Compound; System; Method; Remark; Result
ScGe(001)/RbI(100) Schottky contact; -; r2SCAN+rVV10 with HSE06 band edges; this method failed a lab check: a barrier's change between two metals on one substrate; "n-type SBH 1.11 eV; p-type SBH 3.49 eV"
interfacial bismuth impurity on silicon lattice sites, NiSi(001) on Si(001); areal density 1.12 × 10¹⁴ cm⁻²; DFT-HSE06; "the contact is strongly strained; a lone dopant may differ; an idealized interface; the same calculation in r2SCAN failed its lab check"; "energy of the substitutional solute deep inside the Si region, relative to the primary interface site 1.47 eV; energy difference ΔE (substitutional site in the 3rd Si atomic plane minus main interfacial site) 0.49 eV; energy with respect to the main interfacial site when replacing Si in the first atomic layer of silicon 0.00 eV; relative energy (Si site in the 2nd atomic layer of NiSi vs. main interface site) 0.05 eV; E(Si site, bulk NiSi) − E(main interface site) 2.27 eV"
In0.0625Al0.4375Ga0.5N/GaN on GaN(0001); -; HSE06 + spin-orbit coupling; this method failed a lab check: barrier for holes; VBO (In0.0625Al0.4375Ga0.5N − GaN) -0.286 eV
Ta2O5(100)/Nb2O5(100) junction; -; r2SCAN+rVV10 with HSE06 band edges; -; "VBO (Ta2O5 − Nb2O5) 0.11 eV; CBO (Ta2O5 − Nb2O5) 0.69 eV"
CoPt(001)/PbSe(100) interface; -; r2SCAN+rVV10; this method failed a lab check: work of separation; interfacial work of separation 1.82 J m⁻²
largely disordered LuRu–HfO2 interface; -; DFT-r2SCAN; a learned potential made the glass; "Φm,vac (separated metal slab) 3.154 eV; unrelaxed work of adhesion 4.604 J m⁻²"
La3Se4 contact on Ge(100); -; r2SCAN with HSE06 band edges; this method failed its lab check; "n-type SBH 0.24 eV; p-type SBH 0.41 eV"
P63/m Si3N4(11-20) on F-43m ZnTe(110); -; r2SCAN+rVV10 with HSE06 band edges; -; "VBO (Si3N4 − ZnTe) -2.47 eV; CBO (Si3N4 − ZnTe) 1.29 eV"
LaRh2 contact on 4H-SiC(000-1); -; DFT-r2SCAN; -; interface energy per unit area 0.78 J m⁻²
Zr(0001) deposited on rutile-structured TiO2(101); -; r2SCAN+rVV10; this method failed its lab check; "interfacial work of separation 3.28 J m⁻²; adhesion energy Wad (capped at twice the metal's surface energy) 3.28 J m⁻²; wetting angle 47 deg"
AlGaSb (43.75% Al)/InAs interface, pseudomorphic on GaSb(001); -; HSE06 + spin-orbit coupling; -; "CBO (InAs − Al0.4375Ga0.5625Sb) -1.257 eV; VBO (Al0.4375Ga0.5625Sb − InAs) 0.401 eV; calculated Eg(Al0.4375Ga0.5625Sb) 1.120 eV; calculated Eg(InAs) 0.263 eV"
CuAu(101) deposited on WB(110); -; r2SCAN+rVV10; -; "interfacial work of separation 2.52 J m⁻²; adhesion energy Wad (capped at twice the metal's surface energy) 2.52 J m⁻²; wetting angle 38 deg; interface spacing 1.89 Å"